| Crystal | Symmetry | Case | Method | Result | measured |
|---|---|---|---|---|---|
| alpha-Al₂O₃ (01-15) surface | No. 167 | - | r²SCAN+rVV10 | specific surface energy 2.52 J/m² | Al2O3 (R-3c): mean surface energy 1 J/m² (from equilibrium with liquid nickel, sessile drop) |
| NaBi5Nb4O18 | Cm | - | HSE06 hybrid DFT | calculated band gap 4.14 eV | Na0.5Bi2.5Nb2O9 (alloy, Aurivillius, Cmc21): optical gap 3.46 eV (ceramic, 298 K, Tauc-Lorentz gap, spectroscopic ellipsometry) |
| wurtz-stannite CdLi₂S₄Si (110) surface | - | - | r2SCAN meta-GGA | specific surface energy 0.34 J/m² | - |
| V2Mo13 | P-1 | (1-10) surface | r2SCAN meta-GGA | specific surface energy 3.19 J/m² | - |
| potassium sodium gallium oxide (KNaGa₂O₄) | No. 82 | - | HSE06 hybrid DFT | calculated Eg^dir 4.58 eV | - |
| MnZn₁₅ intermetallic | No. 187 | (0001) slab | r2SCAN meta-GGA | adsorption energy of intact H₂O (r²SCAN) -0.20 eV | - |
| Ti3SiN2 | P63/mmc | (10-10) surface | r2SCAN meta-GGA | WF 3.35 eV | - |
| magnesium zinc ruthenium oxide (Mg₁₇Zn₉RuO₂₇) | No. 160 | - | r2SCAN meta-GGA | bulk modulus B 178 GPa | - |